{"formula": "substrate-free Hf₀.₅Zr₀.₅O₂ film with a thickness of 6 cation layers, cut parallel to the (101) plane of the polar Pca21 crystal", "case": "3 H₂O adsorbed per side and 1 H⁺ moved to the negative side from the positive side for every 37 Å², alternately stacked Hf and Zr planes, polar direction parallel to c", "xc": "r2SCAN+rVV10", "remark": "not checked against measurements", "ECoN in cation layer 1 (numbered from the positive face of the polarization)": 6.1, "ECoN in cation layer 2 (numbered from the positive face of the polarization)": 7.1, "ECoN in cation layer 3 (numbered from the positive face of the polarization)": 6.8, "ECoN in cation layer 4 (numbered from the positive face of the polarization)": 6.8, "ECoN in cation layer 5 (numbered from the positive face of the polarization)": 6.9, "ECoN in cation layer 6 (numbered from the positive face of the polarization)": 6.5}
{"formula": "substrate-free HfO₂ film with a thickness of 5 cation layers, cut parallel to the (111) plane of the polar Pca21 crystal", "case": "P ∥ c, 4 HF(ads) per face, 45 Å² cell", "xc": "r2SCAN+rVV10", "remark": "not checked against measurements", "ECoN in cation layer 1 (numbered from the positive face of the polarization)": 6.6, "ECoN in cation layer 2 (numbered from the positive face of the polarization)": 6.7, "ECoN in cation layer 3 (numbered from the positive face of the polarization)": 6.7, "ECoN in cation layer 4 (numbered from the positive face of the polarization)": 6.6, "ECoN in cation layer 5 (numbered from the positive face of the polarization)": 6.6}
{"formula": "freestanding (112)-oriented tetragonal ZrO₂ (P42/nmc) thin film with a thickness of 7 cation layers", "case": "indices based on a 3.6 × 3.6 × 5.2 Å unit cell, bare surfaces", "xc": "r2SCAN+rVV10", "remark": "not checked against measurements", "cation layer 1 effective coordination number (layers numbered from the surface, mean of top and bottom)": 5.2, "cation layer 2 effective coordination number (layers numbered from the surface, mean of top and bottom)": 6.1, "cation layer 3 effective coordination number (layers numbered from the surface, mean of top and bottom)": 7.4, "cation layer 4 effective coordination number (layers numbered from the surface, mean of top and bottom)": 6.0}
{"formula": "substrate-free TiO₂ film (tetragonal rutile, P42/mnm) with (100) orientation and 3 layers of cations", "case": "before adsorption", "xc": "r2SCAN+rVV10", "remark": "not checked against measurements", "cation layer 1 effective coordination number (layers numbered from the surface, mean of top and bottom)": 4.6, "cation layer 2 effective coordination number (layers numbered from the surface, mean of top and bottom)": 6.0}
{"formula": "freestanding (112̄0)-oriented α-Al₂O₃ (corundum structure, R3̄c) film 10 cation layers thick", "case": "indices based on a 4.8 × 4.8 × 13.0 Å unit cell, bare surfaces", "xc": "r2SCAN+rVV10", "remark": "not checked against measurements", "cation layer 1 effective coordination number (layers numbered from the surface, mean of top and bottom)": 4.5, "cation layer 2 effective coordination number (layers numbered from the surface, mean of top and bottom)": 5.8, "cation layer 3 effective coordination number (layers numbered from the surface, mean of top and bottom)": 5.8, "cation layer 4 effective coordination number (layers numbered from the surface, mean of top and bottom)": 5.8, "cation layer 5 effective coordination number (layers numbered from the surface, mean of top and bottom)": 5.8}
{"formula": "freestanding 6-cation-layer (2̄01) slab cleaved from bulk C2/m β-Ga₂O₃", "case": "Miller indices referred to a 12.2 × 3.0 × 5.8 Å cell, 2×1 surface cell, 1 H₂O adsorbed per 45 Å² cell on each surface", "xc": "r2SCAN+rVV10", "remark": "not checked against measurements", "cation layer 1 effective coordination number (layers numbered from the surface, mean of top and bottom)": 4.6, "cation layer 2 effective coordination number (layers numbered from the surface, mean of top and bottom)": 4.9, "cation layer 3 effective coordination number (layers numbered from the surface, mean of top and bottom)": 4.9}